Computed values

formula, system, method, remark, bulk-referenced ionization potential (average of the two surfaces) [eV]
free-standing (110) slab of monoclinic (P21/c) Hf₀.₅Zr₀.₅O₂ with 8 cation layers, "Hf and Zr in alternate planes, at +3% biaxial strain, bare", r2SCAN+rVV10, the same calculation in HSE06 missed its lab check; the k-mesh can miss a band edge, 6.11